Simulation summary

Compound	Case	Theory	Remark	Removal energy (at the easiest site found, with any ligands taken from the surface) [eV]
HBr/β-Si₃N₄(101̄0) (6.8 molecules nm⁻² adsorbed on the clean surface)	removal of one surface atom as SiBr4(g), 1.32 nm² cell	r²SCAN+rVV10	not checked against measurements; a rebuilt layer, which a real surface needn't reach; an upper bound	2.13
InP(110) slab, initially bare, with Br surface coverage of 8.2 atoms per square nanometre	removal of one surface atom as InBr3(g), 1.47 nm² cell	r²SCAN+rVV10	not checked against measurements; a rebuilt layer, which a real surface needn't reach; an upper bound	3.71
Rh(111) + 12.1 Cl/nm² (adsorbed on the bare surface)	removal of one surface atom as RhCl2(g), 0.75 nm² cell	r²SCAN+rVV10	not checked against measurements; a rebuilt layer, which a real surface needn't reach; an upper bound; r2SCAN+rVV10's magnetism here may be an artefact	2.72
Ta(110) + 26.1 O/nm² (adsorbed on the bare surface)	removal of one surface atom as TaO2(g), 0.92 nm² cell	r²SCAN+rVV10	not checked against measurements; a rebuilt layer, which a real surface needn't reach; an upper bound	6.67
initially clean monoclinic ZrO₂(1̄11) with 10.5 HBr per nm² adsorbed	removal of one surface atom as H2O(g), 1.33 nm² cell	r²SCAN+rVV10	not checked against measurements; a rebuilt layer, which a real surface needn't reach; an upper bound	0.70
4H-SiC(112̄0) with 14.9 H per nm² adsorbed onto the initially bare surface	removal of one surface atom as CH4(g), 1.07 nm² cell	rev-vdW-DF2//r²SCAN+rVV10	not checked against measurements; an upper bound	4.67
initially bare CoSi2(111), ending in a Si-Co-Si trilayer, after adsorbing 8.2 Cl per nm²	removal of one surface atom as CoCl3(g), 1.10 nm² cell	RPBE//r²SCAN+rVV10	not checked against measurements; an upper bound	5.31
hydroxyl-terminated MgO(111) slab (13.1 bridging OH/nm²) that has adsorbed 6.6 HCl/nm²	removal of one surface atom as H2O(g), 0.92 nm² cell	rev-vdW-DF2//r²SCAN+rVV10	not checked against measurements; a rebuilt layer, which a real surface needn't reach; an upper bound	1.36
hydroxylated rutile SnO2(110), with 4.7 terminal OH and 4.7 bridging OH per nm², after replacing 9.3 OH per nm² by Br	removal of one surface atom as SnBr4(g), 1.29 nm² cell	RPBE//r²SCAN+rVV10	not checked against measurements; an upper bound; sensitive to the slab's thickness	-1.94
initially bare Ge(100), with buckled dimers (p(2×2)), after adsorbing 12.5 S per nm²	removal of one surface atom as GeS(g), 1.28 nm² cell	HSE06//r²SCAN+rVV10	not checked against measurements; a rebuilt layer, which a real surface needn't reach; an upper bound	2.41
initially bare RuAl(110), after adsorbing 16.0 Cl per nm²	removal of one surface atom as AlCl3(g), 1.00 nm² cell	RPBE//r²SCAN+rVV10	not checked against measurements; a rebuilt layer, which a real surface needn't reach; an upper bound; r2SCAN+rVV10's magnetism here may be an artefact	-0.42
initially bare α-Al₂O₃(0001) with 2.9 × 10¹⁴ O atoms/cm² each replaced by 2 Cl	removal of one surface atom as AlCl3(g), 1.37 nm² cell	HSE06//r²SCAN+rVV10	not checked against measurements; a rebuilt layer, which a real surface needn't reach; an upper bound	4.75
(0001) surface of α-quartz SiO₂ with 9.7 F per nm², then 1.4 HF per nm² adsorbed	removal of one surface atom as SiF4(g), 1.44 nm² cell	rev-vdW-DF2//r²SCAN+rVV10	not checked against measurements; a rebuilt layer, which a real surface needn't reach; an upper bound	1.91
Co(0001) + 1.6 H/nm² (adsorbed on the bare surface)	removal of one surface atom as Co(g), 0.63 nm² cell	RPBE//r²SCAN+rVV10	not checked against measurements; an upper bound; its electronic state is in doubt	5.49
diamond(111), with one H on each top C atom, after adsorbing 2.3 H per nm²	removal of one surface atom as CH4(g), 0.88 nm² cell	r²SCAN+rVV10	not checked against measurements; a rebuilt layer, which a real surface needn't reach; an upper bound	3.41
initially bare NbN(100), after replacing 7.7 N per nm² by O	removal of one surface atom as NO(g), 0.78 nm² cell	RPBE//r²SCAN+rVV10	not checked against measurements; a rebuilt layer, which a real surface needn't reach; an upper bound	7.69
Ru(101̄0) + 17.4 Cl/nm² (adsorbed on the bare surface)	removal of one surface atom as RuCl4(g), 0.92 nm² cell	r²SCAN+rVV10	not checked against measurements; a rebuilt layer, which a real surface needn't reach; an upper bound; its electronic state is in doubt	0.92
AlN(0001) with 75% of the surface Al atoms terminated by NH₂ and 25% by NH₃, after adsorption of 4.0 HCl/nm²	removal of one surface atom as AlCl3(g), 1.00 nm² cell	r²SCAN+rVV10	not checked against measurements; an upper bound; the polar slab has an unscreened field	7.52
Ir(100) + 3.4 Br/nm² (adsorbed on the bare surface)	removal of one surface atom as IrBr3(g), 1.18 nm² cell	r²SCAN+rVV10	not checked against measurements; an upper bound	8.65
Al(100) + 12.6 Br/nm² (adsorbed on the bare surface)	removal of one surface atom as AlBr3(g), 1.27 nm² cell	RPBE//r²SCAN+rVV10	not checked against measurements; a rebuilt layer, which a real surface needn't reach; an upper bound	-1.11
HBr-adsorbed Cu₂O(111) (surface density 4.8 HBr nm⁻², no preadsorbed species)	removal of one surface atom as H2O(g), 1.24 nm² cell	RPBE//r²SCAN+rVV10	not checked against measurements; a rebuilt layer, which a real surface needn't reach; an upper bound	0.25
slab of W(110) with preadsorbed O (0.50 ML, 2×1 pattern, threefold hollow positions) and 10.6 F atoms subsequently adsorbed per nm²	removal of one surface atom as WOF4(g), 1.13 nm² cell	RPBE//r²SCAN+rVV10	not checked against measurements; a rebuilt layer, which a real surface needn't reach; an upper bound	-0.38
initially bare hexagonal La2O3(0001), after adsorbing 5.8 HCl per nm²	removal of one surface atom as LaCl3(g), 1.20 nm² cell	RPBE//r²SCAN+rVV10	not checked against measurements; a rebuilt layer, which a real surface needn't reach; an upper bound	3.10
GaAs(110) slab, initially bare, with O surface coverage of 13.3 atoms per square nanometre	removal of one surface atom as AsO(g), 1.35 nm² cell	r²SCAN+rVV10	not checked against measurements; a rebuilt layer, which a real surface needn't reach; an upper bound	4.93